Task: estimate the HSE06 result for an Oᵢ⁰ center in monoclinic NiCu₃ (space group C2/m) (32-atom cell).
Answer: DOS within ~0.4 eV of EF 0.259 states/eV per atom

Q: What does r2SCAN give for a Ga(Al) center in Ti₅Al₂C₃ MAX phase (1 in 8)?
A: The DOS within ~0.4 eV of EF is 0.326 states/eV per atom.